Calculated properties

CaBe2P2 in P-3m1 | r2SCAN meta-GGA | ρ 2.49 g/cm³ | E_compound − E_competing phases -120 meV per atom | crystal binding energy relative to isolated atoms 4.15 eV per atom
MgSn₂O₃ in Pnma | HSE06 hybrid DFT | computed band gap 1.63 eV
Sc₂SBr₂ in R3̄m | r2SCAN, with a whole hole | absorption cross-section at the first S K-edge peak with a full core hole 0.125 Mb | position of the first S K-edge XANES peak (full core hole) 2472.85 eV | first inflection point of the S K-edge with a full core hole 2472.2 eV | photon energy of the most intense S 1s NEXAFS resonance with a full core hole 2478.9 eV
monoclinic zirconia | r2SCAN+rVV10 | maximum M2 (longitudinal acoustic mode) 3.22 10⁻¹⁵ s³/kg | largest Brillouin scattering figure of merit n⁷p²/ρv 230.9 10⁻⁹ m² s/kg | dn_avg/dP 2.63 10⁻³ per GPa | maximum stress-optic constant C 11.79 per TPa
Cs₂AgCd in R3m | r2SCAN meta-GGA | net magnetization 0.00 μB/atom
Zn₄BeS₅ in I4̄m2 | DD-RSH-CAM with spin-orbit coupling | computed band gap 4.43 eV
X1-lanthanum oxyorthosilicate, gap: own, wavelength: 589, thickness: 500 | r2SCAN with independent particles and r2SCAN0's gap, where absorption reaches 1 per μm (remark: by direct transitions alone, 0.18 eV above the indirect gap) | threshold energy hν for an absorption coefficient of 1 per micron 7.46 eV
Sr₃Pd₂Au₃ in Cmcm, wavelength: 633, thickness: 10 | DFT (PBEsol) | colour coordinate b* 3 | C* 3 | total solar absorptance of a smooth, flat surface 47 % | T_vis (daylight, 10 nm thick film) 37 % | hyperbolic window width ΔE 0.00 eV | absolute reflectance anisotropy between polarizations at 633 nm 2 points
Sr₂YNbO₆ (strontium yttrium niobate) in P2₁/c | r2SCANh | E_form -3.40 eV per atom
half-Heusler ZrIrAs in F-43m | r2SCAN meta-GGA | net magnetization 0.00 μB/atom
MgTe (magnesium telluride) in F4̄3m | r2SCAN+rVV10 | r2SCAN phonon thermal conductivity in the a direction at room temperature from Boltzmann transport theory 15.29 W/(m·K) | BTE-calculated b-direction phonon thermal conductivity κph at room temperature in r2SCAN 15.29 W/(m·K) | c-axis lattice thermal conductivity at room temperature from the Boltzmann transport equation with r2SCAN 15.29 W/(m·K) | phonon mean free path at which the normalized cumulative κL reaches 0.5 (BTE with r2SCAN, T = 300 K) 122.8 nm | isotopically pure average lattice thermal conductivity at room temperature (r2SCAN, BTE) 16.04 W/(m·K) | relative weight of four-phonon processes in the scattering of heat-conducting phonons at room temperature (r2SCAN Boltzmann transport) 18.0 %
CuAlSnS₄ in Imma | HSE06 hybrid DFT | computed lowest direct bandgap 1.52 eV